Within rev-vdW-DF2, the reaction AlH(CH3)2* → AlH(CH3)* + CH3* on Al-terminated θ-CuAl2(001) precovered with 1.1 iPr-amd per nm² (1.83 nm² cell, iPr-amd: N,N'-diisopropylacetamidinate) is found to have a Al-C distance in the transition state (breaking bond) of 2.62 Å, a magnitude of the transition state's imaginary frequency (rigid slab) of 95 cm-1, a net Bader charge on the adsorbate in the transition state of -0.55 e and a zero-point correction to the forward barrier of 0.00 eV.
Within rev-vdW-DF2, the reaction Al(EtCp)* → Al* + (EtCp)* on Al/Ru-terminated RuAl(110) (remark: the barrier may be too low, as DFT didn't follow the whole path; DFT didn't follow the whole path) is found to have a Al-C distance in the transition state (breaking bond) of 2.70 Å, a magnitude of the transition state's imaginary frequency (rigid slab) of 54 cm-1, a net Bader charge on the adsorbate in the transition state of 0.61 e and a zero-point correction to the forward barrier of -0.09 eV.